We ran LAK on KNaCdSnS4 (I-4) (+2.25% [100]/[001] shear strain) and found that its electron effective mass is 0.32 m_e.
When Y2SeO6 (I-42m) ((110) biaxial strain, ε = -1%) is calculated with DFT-LDA, the electron effective mass is 0.69 m_e.